D022 Pd3Ta (I4/mmm, no. 139), Zn substituting for Pd (site 1 of 2), 1-in-27 replacement / r²SCAN / energy of substitution 0.35 eV